Calculated properties

amorphous Ge₀.₂₉As₀.₄Te₀.₃₁ by r²SCAN with HSE06's shift (remark: a learned potential made the glass; this method failed a lab check: Tauc gap, between like materials) → calculated Tauc gap 0.523 eV